- ZrNBr (Pmmn): r²SCAN+rVV10 E$_{exfol}$ 14.0 meV Å⁻²
- BeBrF (#14): r²SCAN+rVV10 E$_{exfol}$ 7.6 meV Å⁻²